When La5Al2Te2 (Cmce) is calculated with r²SCAN+rVV10, the field gradient Vzz (Al) is 0.69 ×10²¹ V/m², the field gradient's asymmetry (Al) is 0.91, the quadrupole coupling size (Al) is 2.45 MHz, the highest NQR line (Al) is 0.658 MHz, the field gradient Vzz (Te) is 0.54 ×10²¹ V/m² and the field gradient's asymmetry (Te) is 0.90. When Hf5Mn4Ni (P4/mmm) is calculated with r²SCAN, the field gradient Vzz (Ni) is -2.07 ×10²¹ V/m², the field gradient's asymmetry (Ni) is 0.00, the quadrupole coupling size (Ni) is 8.11 MHz and the highest NQR line (Ni) is 4.05 MHz. When YBi₄S₇ (Cm, monoclinic) is calculated with r²SCAN+rVV10, the field gradient Vzz (Y) is 2.38 ×10²¹ V/m² and the field gradient's asymmetry (Y) is 0.23. When SrPd4Sn4 (I4/m) is calculated with r²SCAN, the field gradient Vzz (Sr) is 7.70 ×10²¹ V/m², the field gradient's asymmetry (Sr) is 0.00, the quadrupole coupling size (Sr) is 56.8 MHz, the highest NQR line (Sr) is 9.47 MHz, the field gradient Vzz (Pd) is -3.78 ×10²¹ V/m² and the field gradient's asymmetry (Pd) is 0.77.